Computed values

Task: estimate the PBEsol result for S2 Se1 Te2 Zn5 in I-4m2.
Answer: cell volume per atom 23 Å3/atom

Q: What does r²SCAN give for the (010) surface of RbSr2TaO5 in Immm (12.5 Å film)?
A: The ionization potential (IP) is 5.0 eV.

Task: estimate the r²SCAN result for MoCu3RuNi3 in Pmm2.
Answer: formation energy per atom 0.2 eV atom⁻¹

Task: estimate the r²SCAN result for Ta2WMo6 in C2/m.
Answer: N(E) within ~0.2 eV of E_F 0.465 states/eV per atom

Q: What does PBEsol give for S substituting for P in K2NaInP2 in C2/c (1 in 8)?
A: The unit-cell parameter a is 9.300 Å, the b is 14.89 Å, the cell parameter along the c axis is 6.623 Å, the average distance from the impurity site to the 4 nearest atoms is 2.845 Å and the relative change in mean atomic volume is 0.852 %.

Q: What does HSE06 give for a neutral hydrogen interstitial (H_i) in Ba1 Co1 O5 Ta1 in C2/c (32-site supercell)?
A: The computed width of the largest electronic gap close to E_F is 2.276 eV, the computed occupied-unoccupied gap is 2.276 eV, the total magnetic moment per cell is 15 μ_B and the maximum spin magnetic moment on a single atom is 2.999 μ_B.

Q: What does HSE06 give for gallium replacing aluminum (Ga_Al) in Al1 Cu3 Ti2 in P6_3/mmc (substitution level 1/6)?
A: The N(E) within ~0.4 eV of E_F is 0.400 states/eV per atom, the spin polarisation near the Fermi level is -1.43 %, the total magnetic moment per cell is 20.7 μ_B and the maximum spin magnetic moment on a single atom is 1.376 μ_B.

Task: estimate the r²SCAN result for O2 Sb3 Sr6 in I4/mmm.
Answer: cell volume per atom 30 Å3/atom

Task: estimate the r²SCAN result for germanium replacing arsenic (Ge_As) in As2 Ba1 O8 Ti1 in C2/m (substitution level 1/8).
Answer: total magnetic moment per cell 1 μ_B and maximum spin magnetic moment on a single atom 0.706 μ_B

Q: What does r2SCAN+D3(BJ) give for a neutral germanium vacancy (V_Ge) in Ge1 Mg2 O6 Si1 in P2_1/c (40-site supercell)?
A: The total magnetic moment per cell is 4 μ_B and the maximum spin magnetic moment on a single atom is 0.535 μ_B.

Q: What does r2SCAN0 give for copper replacing iron (Cu_Fe) in lithium iron silicate in Pmn2_1 (substitution level 1/4)?
A: The computed occupied-unoccupied gap is 1.625 eV, the total magnetic moment per cell is 13 μ_B and the maximum spin magnetic moment on a single atom is 4.137 μ_B.

Q: What does r²SCAN give for indium replacing tantalum (In_Ta) in Ba2 O6 Ru1 Ta1 in Fm-3m (substitution level 1/4)?
A: The N(E) within ~0.4 eV of E_F is 0.240 states/eV per atom, the spin polarisation near the Fermi level is -92.87 %, the total magnetic moment per cell is 6 μ_B and the maximum spin magnetic moment on a single atom is 1.046 μ_B.

Task: estimate the PBEsol result for the Al1 Si1 Sr1 Zn2 (100) surface in I4mm (t_film = 4.2 Å).
Answer: workfunction 3.5 eV

Task: estimate the HSE06 result for copper replacing gold (Cu_Au) in Au1 Ge1 La2 in P4/mmm (substitution level 1/8).
Answer: energy of substitution 1.3 eV

Q: What does PBEsol give for Ba1 O4 Ru1 in P2_1/c?
A: The maximum spin magnetic moment on a single atom is 0.855 μ_B.

Q: What does HSE06 give for gallium replacing zinc (Ga_Zn) in Rh2 Sn4 Zn1 in R-3m (substitution level 1/4)?
A: The energy of substitution is -0.2 eV.

Task: estimate the SevenNet-l3i5 (machine-learned potential) result for a neutral indium vacancy (V_In) (site 2 of 2) in ordered In0.6Ga0.4N in Imm2 (30 atoms per supercell, pure elements as reference).
Answer: E_form 6.0 eV

Q: What does r²SCAN give for Zn substituting for Li in LiTlSSe in I212121 (6.25% Zn)?
A: The computed width of the largest electronic gap close to E_F is 1.222 eV and the computed occupied-unoccupied gap is 0.000 eV.

Task: estimate the r2SCAN+SOC result for the Ru6 Si5 Ti1 (010) surface in Cmmm (t_film = 18.7 Å) (remark: doubtful: it includes the strain energy of another functional's geometry).
Answer: surface energy γ 1.6 J m-2

Task: estimate the r²SCAN result for the (100) surface of CaPtCuGa2 in I-4m2 (8.2 Å film).
Answer: average nearest-neighbor distance 2.555 Å, slab thickness between the outermost nuclei 6.714 Å and min. internuclear distance 2.439 Å

Q: What does HSE06 give for InGa2PSb2 in Cm?
A: The unit-cell parameter a is 14.16 Å, the b is 4.257 Å, the cell parameter along the c axis is 6.044 Å, the ρ is 5.311 g/cm3, the average nearest-neighbor distance is 2.509 Å and the conventional unit-cell parameter β is 114.9 °.

Task: estimate the HSE06 result for Si substituting for Sb in Ca3InNSb2 in Immm (1 in 10).
Answer: energy of substitution 2.3 eV

Task: estimate the r²SCAN result for a neutral gold vacancy (V_Au) in Au2 Cs3 K1 P2 in Pm (32-site supercell) (remark: doubtful: the moment doesn't fit the electron count, so bands are partly filled on this k-mesh).
Answer: total magnetic moment per cell 0.813 μ_B and maximum spin magnetic moment on a single atom 0.149 μ_B

Q: What does HISS give for As substituting for Ge in Ti2Co3Ge in P63/mmc (1 in 6)?
A: The N(E) within ~0.4 eV of E_F is 0.519 states/eV per atom.